Computed values

According to MACE-MPA-0 (machine-learned potential), Hf5VPd4 (Cmmm) has a bulk modulus of 131 GPa.
According to GGA-PBEsol, tetragonal TaPdAl (#107) has a bulk modulus of 191 GPa.
According to GGA-PBEsol, tetragonal Rh2PtInB (#123) has a bulk modulus of 218 GPa.
At the SevenNet-0 (machine-learned potential) level, Cs2Li2PtO4 (C2/m) shows a bulk modulus of 57 GPa.
According to MACE-MPA-0 (machine-learned potential), tetragonal V2MoCu (#123) has a bulk modulus of 183 GPa.
At the Stillinger-Weber (force field) level, Cd3ZnSTe3 (R3m) shows a bulk modulus of 49 GPa.
At the EAM (force field) level, rhombohedral Au5Pb (#155) shows a bulk modulus of 118 GPa.
According to GGA-PBEsol, tetragonal Mg2CuGaS4 (#121) has a bulk modulus of 70 GPa.
According to HSE, monoclinic Ba2N2Br (#15) has a bulk modulus of 36 GPa.
At the PET-OMat-S (machine-learned potential) level, tetragonal CsLiSe (#129) shows a bulk modulus of 17 GPa.
At the EAM (force field) level, Ag5Pt (Pmmm) shows a bulk modulus of 116 GPa.
At the GGA-PBEsol level, tetragonal Ba2Zn2AsSbF2 (#99) shows a bulk modulus of 51 GPa.